Cu(111) (clean), band of the skeletal bend at N bonded to two C and two Cu (mixed with the antisymmetric Cu-N stretch of N bonded to two C and two Cu; the lower in wavenumber of 2 such; one mode per cell) at the reacting site after the step SiMe3(NMe2) → SiMe3* + NMe2*, in-plane cell area of 0.9 nm² by GGA-PBEsol (remark: not checked against measurements; the product may have lower forms) → surface-normal component of the infrared intensity per cell 0.0 km/mol
reaction CoCp(CO)2* → CoCp(CO)* + CO* on Si-terminated CoSi2(111) precovered with 5.4 CH3 per nm², in-plane cell area 1.49 nm² by harmonic transition-state theory on r2SCAN+rVV10//rev-vdW-DF2 (remark: the same calculation in rev-vdW-DF2 missed its lab check on clean surfaces' barriers; the surface itself rearranges; may be too fast, as any rise to the separated fragments isn't counted) → log10 of the forward rate coefficient in s⁻¹ at 200 °C 10.7, log10 of the forward rate coefficient in s⁻¹ at 300 °C 11.1, log10 of the forward rate coefficient in s⁻¹ at 400 °C 11.4, log₁₀ of the reaction probability per gas-surface collision at 300 °C, without blocking by the layer 0.0